A Sb atom occupying a S lattice site in molybdenite (MoS2) [P63/mmc] (optimal growth conditions for doping, Sb at -0.04 eV and S at -1.44 eV on a chemical-potential scale where the pure elements are 0) was studied in r2SCAN+rVV10 with HSE06 band edges (remark: not converged with the cell's size; not checked against measurements), where its formation energy with Fermi level at valence band top (charge -1) equals 1.40 eV and its formation energy with Fermi level in mid gap equals 0.66 eV.